formula & case & method & remark & result \\
\hline
amorphous In-Zn oxide (In:Zn = 2:1) & O atom (bonded to 2 In and 2 Zn; 3.53 Å from the defect) at an O vacancy holding one H (charge +1; as H on metal; the missing O was bonded to 4 In; nearest metals In at 2.1 Å, In at 2.2 Å, In at 2.4 Å, In at 2.8 Å and Zn at 3.7 Å) & r²SCAN & such values missed their lab check; a learned potential made the glass; the structure isn't a minimum in HSE06 & quadrupole coupling C_Q of ¹⁷O -2.09 MHz; field-gradient asymmetry η 0.58 \\
amorphous mixed oxide of indium, gallium and zinc in the atomic proportions 5:1:6 & O atom (bonded to 2 In and 2 Zn; 2.88 Å from the defect) at an O vacancy with one H 2.6 Å away (charge -1; as H on metal; the missing O was bonded to 2 In and 2 Zn; the metals nearest to the vacant site are In at 1.6 Å, In at 1.9 Å, Zn at 2.6 Å, Zn at 2.7 Å and Zn at 2.9 Å) & r²SCAN & such values missed their lab check; a learned potential made the glass; it may ionize in a larger cell; metals trap two of the electrons, and in HSE06 such forms are almost never as stable as charge +1 & quadrupole coupling C_Q of ¹⁷O 1.59 MHz; field-gradient asymmetry η 0.59 \\
amorphous mixed oxide of indium, gallium and zinc in the atomic proportions 1:4:1 & O atom (bonded to 3 Ga; 2.89 Å from the defect) at an O vacancy holding one H (charge +1; as H on metal; the missing O was bonded to 2 Ga and 1 Zn; nearest metals Ga at 1.7 Å, Ga at 2.2 Å, Zn at 2.7 Å, Ga at 2.9 Å and Ga at 3.5 Å) & HSE06 on r²SCAN geometries & such values missed their lab check; a learned potential made the glass & quadrupole coupling C_Q of ¹⁷O 6.53 MHz \\
amorphous gallium-zinc oxide (1:5 Ga:Zn) & O atom (bonded to 4 Zn at 1.93 to 2.15 Å) (the lower in coupling of 2 such), pristine, quenched model 5 & r²SCAN with semicore states & such values missed their lab check; a learned potential made the glass & quadrupole coupling C_Q of ¹⁷O -3.03 MHz \\
amorphous In-Ga oxide (In:Ga = 1:2) & O atom (bonded to 1 In and 2 Ga; 3.48 Å from the defect) at an O vacancy (charge +2; the missing O was bonded to 2 In and 1 Ga; nearest metals Ga at 2.0 Å, In at 2.1 Å, In at 2.5 Å, In at 3.0 Å and In at 3.2 Å) & LAK on r²SCAN geometries & such values missed their lab check; a learned potential made the glass & quadrupole coupling C_Q of ¹⁷O 5.71 MHz \\
amorphous mixed oxide of indium, gallium and zinc in the atomic proportions 1:2:1 & O atom (bonded to 1 In and 2 Ga at 1.84 to 2.18 Å), pristine, quenched model 5 & r²SCAN with semicore states & such values missed their lab check; a learned potential made the glass & quadrupole coupling C_Q of ¹⁷O 5.73 MHz \\
amorphous In-Ga-Zn oxide (In:Ga:Zn = 2:1:3) & O atom (bonded to 2 In, 1 Ga and 1 Zn at 1.85 to 2.50 Å), defect-free, quenched sample 4 & r²SCAN with semicore states & such values missed their lab check; a learned potential made the glass; the sign means little, as η is near 1 & quadrupole coupling C_Q of ¹⁷O 3.89 MHz \\
amorphous mixed oxide of indium, gallium and zinc in the atomic proportions 3:2:1 & O atom (bonded to 1 In and 2 Ga at 1.83 to 2.11 Å), pristine, quenched model 5 & r²SCAN with semicore states & such values missed their lab check; a learned potential made the glass & quadrupole coupling C_Q of ¹⁷O 4.85 MHz \\
amorphous Ga-Zn oxide (Ga:Zn = 1:2) & O atom (bonded to 2 Ga and 1 Zn; 2.82 Å from the defect) at an O vacancy holding one H (charge +1; as H on metal; the missing O was bonded to 1 Ga and 3 Zn; nearest metals Ga at 1.8 Å, Zn at 2.0 Å, Zn at 2.3 Å, Zn at 3.1 Å and Ga at 3.4 Å) & r²SCAN & such values missed their lab check; a learned potential made the glass; includes a lasting rearrangement of the glass & quadrupole coupling C_Q of ¹⁷O 4.82 MHz; field-gradient asymmetry η 0.19 \\
amorphous mixed oxide of indium, gallium and zinc in the atomic proportions 1:1:2 & O atom (bonded to 2 In and 1 Zn; 3.41 Å from the defect) at an O vacancy holding two H (charge +2; as one H on metal and a hydroxyl; the missing O was bonded to 2 In and 2 Zn; nearest metals Zn at 1.9 Å, In at 2.2 Å, In at 2.5 Å, Zn at 2.6 Å and Ga at 3.3 Å) & LAK on r²SCAN geometries & such values missed their lab check; a learned potential made the glass & quadrupole coupling C_Q of ¹⁷O 3.81 MHz \\
amorphous indium-zinc oxide (1:3 In:Zn) & O atom (bonded to 4 Zn at 1.93 to 1.99 Å), pristine, quenched model 6 & r²SCAN with semicore states & such values missed their lab check; a learned potential made the glass & quadrupole coupling C_Q of ¹⁷O -1.67 MHz \\
amorphous indium-gallium oxide (3:1 In:Ga) & O atom (bonded to 3 In and 1 Ga; 3.93 Å from the defect) at interstitial H (charge +1; as a hydroxyl; nearest metals In at 2.4 Å, In at 2.6 Å, Ga at 2.8 Å, In at 2.8 Å and In at 3.0 Å) & r²SCAN & such values missed their lab check; a learned potential made the glass; includes a lasting rearrangement of the glass & quadrupole coupling C_Q of ¹⁷O 1.85 MHz; field-gradient asymmetry η 0.05 \\